Simulation summary

formula & case & theory & remark & result \\
\hline
two-atom system of uncharged Co and Xe in free space & ΔE = E$_{pair}$ − ΣE_atom, lowest electronic state identified & scalar-relativistic Hartree-Fock & not checked against measurements & E$_{int}$ at R = 0.7 Å 690.9 eV; E$_{int}$ at R = 0.8 Å 429.7 eV; E$_{int}$ at R = 0.9 Å 268.0 eV; E$_{int}$ at R = 1 Å 167.7 eV; E$_{int}$ at R = 1.1 Å 108.5 eV; E$_{int}$ at R = 1.2 Å 72.98 eV \\
two-atom system of uncharged V and Cs in free space & ΔE = E$_{pair}$ − ΣE_atom, lowest electronic state identified & scalar-relativistic ωB97M-V & not checked against measurements & E$_{int}$ at R = 2.2 Å 1.350 eV; E$_{int}$ at R = 2.4 Å 0.445 eV; E$_{int}$ at R = 2.6 Å -0.182 eV; E$_{int}$ at R = 2.8 Å -0.554 eV \\
two-atom system of uncharged Ca and Hg in free space & ΔE = E$_{pair}$ − ΣE_atom, lowest electronic state identified & scalar-relativistic CCSD(T) & not checked against measurements & E$_{int}$ at R = 1.8 Å 10.44 eV; E$_{int}$ at R = 2 Å 5.888 eV; E$_{int}$ at R = 2.2 Å 3.219 eV; E$_{int}$ at R = 2.4 Å 1.735 eV; E$_{int}$ at R = 2.6 Å 0.905 eV; E$_{int}$ at R = 2.8 Å 0.447 eV \\
two-atom system of uncharged H and Si in free space & ΔE = E$_{pair}$ − ΣE_atom, lowest electronic state identified & scalar-relativistic LDA & not checked against measurements & E$_{int}$ at R = 0.25 Å 233.5 eV; E$_{int}$ at R = 0.3 Å 163.0 eV; E$_{int}$ at R = 0.35 Å 119.9 eV; E$_{int}$ at R = 0.4 Å 91.44 eV; E$_{int}$ at R = 0.45 Å 71.27 eV; E$_{int}$ at R = 0.5 Å 56.10 eV \\
two-atom system of uncharged Sb and Bi in free space & ΔE = E$_{pair}$ − ΣE_atom, lowest electronic state identified & scalar-relativistic ωB97M-V & not checked against measurements; lacks spin-orbit coupling, which matters here & E$_{int}$ at R = 2 Å 2.849 eV; E$_{int}$ at R = 2.2 Å -0.831 eV; E$_{int}$ at R = 2.4 Å -2.099 eV \\
two-atom system of uncharged Cr and Kr in free space & ΔE = E$_{pair}$ − ΣE_atom, lowest electronic state identified & scalar-relativistic PBE0 & not checked against measurements & E$_{int}$ at R = 2 Å 2.704 eV; E$_{int}$ at R = 2.2 Å 1.306 eV; E$_{int}$ at R = 2.4 Å 0.664 eV; E$_{int}$ at R = 2.6 Å 0.357 eV; E$_{int}$ at R = 2.8 Å 0.202 eV; E$_{int}$ at R = 3 Å 0.117 eV \\
two-atom system of uncharged Cd and Ir in free space & ΔE = E$_{pair}$ − ΣE_atom, lowest electronic state identified & scalar-relativistic PBE0 & not checked against measurements & E$_{int}$ at R = 0.4 Å 8176.4 eV; E$_{int}$ at R = 0.45 Å 5665.6 eV; E$_{int}$ at R = 0.5 Å 4046.9 eV; E$_{int}$ at R = 0.6 Å 2216.5 eV; E$_{int}$ at R = 0.7 Å 1270.5 eV; E$_{int}$ at R = 0.8 Å 743.4 eV \\
an isolated pair of neutral S and In atoms & lowest electronic state found, relative to the separate atoms & scalar-relativistic PBE0 & not checked against measurements & E$_{int}$ at R = 1.3 Å 32.59 eV; E$_{int}$ at R = 1.4 Å 20.58 eV; E$_{int}$ at R = 1.5 Å 12.26 eV; E$_{int}$ at R = 1.6 Å 6.525 eV; E$_{int}$ at R = 1.8 Å 0.098 eV; E$_{int}$ at R = 2 Å -2.477 eV \\
two-atom system of uncharged Cu and Zr in free space & ΔE = E$_{pair}$ − ΣE_atom, lowest electronic state identified & scalar-relativistic r2SCAN & not checked against measurements & E$_{int}$ at R = 0.25 Å 11717.6 eV; E$_{int}$ at R = 0.3 Å 7531.5 eV; E$_{int}$ at R = 0.35 Å 5041.8 eV; E$_{int}$ at R = 0.4 Å 3515.2 eV; E$_{int}$ at R = 0.45 Å 2502.8 eV; E$_{int}$ at R = 0.5 Å 1828.2 eV \\
an isolated pair of neutral Na and Tc atoms & lowest electronic state found, relative to the separate atoms & scalar-relativistic Hartree-Fock & not checked against measurements & E$_{int}$ at R = 0.5 Å 948.1 eV; E$_{int}$ at R = 0.6 Å 519.9 eV; E$_{int}$ at R = 0.7 Å 305.9 eV; E$_{int}$ at R = 0.8 Å 194.9 eV; E$_{int}$ at R = 0.9 Å 129.8 eV; E$_{int}$ at R = 1 Å 87.55 eV \\
two-atom system of uncharged F and Hg in free space & ΔE = E$_{pair}$ − ΣE_atom, lowest electronic state identified & scalar-relativistic LDA & not checked against measurements & E$_{int}$ at R = 0.6 Å 605.9 eV; E$_{int}$ at R = 0.7 Å 349.9 eV; E$_{int}$ at R = 0.8 Å 209.7 eV; E$_{int}$ at R = 0.9 Å 128.2 eV; E$_{int}$ at R = 1 Å 78.89 eV; E$_{int}$ at R = 1.1 Å 48.01 eV \\
two-atom system of uncharged Ti and I in free space & ΔE = E$_{pair}$ − ΣE_atom, lowest electronic state identified & scalar-relativistic LDA & not checked against measurements & E$_{int}$ at R = 0.6 Å 1064.7 eV; E$_{int}$ at R = 0.7 Å 626.1 eV; E$_{int}$ at R = 0.8 Å 395.1 eV; E$_{int}$ at R = 0.9 Å 261.4 eV; E$_{int}$ at R = 1 Å 175.4 eV; E$_{int}$ at R = 1.1 Å 116.8 eV \\